Calculations on WFeIr₂ (P4/mmm, no. 123) with DFT-PBEsol (remark: without LO-TO splitting) yield a highest phonon wavenumber at q = 0 (without LO–TO splitting) of 214 cm^-1.
Calculations on ZnHg4Se2Te3 (I-4m2) with DFT (LDA) (remark: without LO-TO splitting) yield a highest phonon wavenumber at q = 0 (without LO–TO splitting) of 206 cm^-1.
Calculations on In₄PBi₂Sb (I4̄, no. 82) with PET-OMAD-S (machine-learned potential) (remark: without LO-TO splitting) yield a highest phonon wavenumber at q = 0 (without LO–TO splitting) of 289 cm^-1.
Calculations on Ca₅Mg₄Al (P4/mmm, no. 123) with DFT-PBEsol (remark: without LO-TO splitting) yield a highest phonon wavenumber at q = 0 (without LO–TO splitting) of 216 cm^-1.
Calculations on PbZnTe₂ (R3m, no. 160) (-1% biaxial strain in the (0001) plane) with rVV10 (remark: without LO-TO splitting) yield a highest phonon wavenumber at q = 0 (without LO–TO splitting) of 193 cm^-1.
Calculations on HfSnSe₂Te₂ (Cm, no. 8) with rVV10 (remark: without LO-TO splitting) yield a highest phonon wavenumber at q = 0 (without LO–TO splitting) of 191 cm^-1.
Calculations on MnCdAl₂ (I4/mmm, no. 139) with MACE-MPA-0 (machine-learned potential) (remark: not the ground state; without LO-TO splitting) yield a highest phonon wavenumber at q = 0 (without LO–TO splitting) of 271 cm^-1.
With AM05+SOC, we obtain for B2 PtAl (Pm-3m) (remark: without LO-TO splitting) a highest phonon wavenumber at q = 0 (without LO–TO splitting) of 234 cm^-1.
Calculations on Hf₄Pd₅In (P4/mmm, no. 123) with SevenNet-l3i5 (machine-learned potential) (remark: without LO-TO splitting) yield a highest phonon wavenumber at q = 0 (without LO–TO splitting) of 141 cm^-1.
With DFT-PBEsol, we obtain for La₂MnCo₃P₄ (P4̄m2, no. 115) (remark: without LO-TO splitting) a highest phonon wavenumber at q = 0 (without LO–TO splitting) of 380 cm^-1.
Calculations on CsPbSiO₃F (P6̄m2, no. 187) with SevenNet-0+D3(BJ) (machine-learned potential) (remark: without LO-TO splitting) yield a highest phonon wavenumber at q = 0 (without LO–TO splitting) of 1087 cm^-1.
Calculations on Eu₂HgSeTe₂ (I4/mmm, no. 139) with SevenNet-l3i5 (machine-learned potential) (remark: without LO-TO splitting) yield a highest phonon wavenumber at q = 0 (without LO–TO splitting) of 158 cm^-1.
With SevenNet-0 (machine-learned potential), we obtain for TiMnCo₄Si₂ (P4/nmm, no. 129) (remark: without LO-TO splitting) a highest phonon wavenumber at q = 0 (without LO–TO splitting) of 343 cm^-1.
Calculations on Ba₂HfFeO₆ (Fm3̄m, no. 225) with DFT-PBEsol (remark: without LO-TO splitting) yield a highest phonon wavenumber at q = 0 (without LO–TO splitting) of 753 cm^-1.
Calculations on GaAl4Sb2As3 (I-4m2) with SG4 (remark: without LO-TO splitting) yield a highest phonon wavenumber at q = 0 (without LO–TO splitting) of 361 cm^-1.
Calculations on AgLiZnGeTe₄ (I4̄, no. 82) with PET-OMAD-S (machine-learned potential) (remark: without LO-TO splitting) yield a highest phonon wavenumber at q = 0 (without LO–TO splitting) of 364 cm^-1.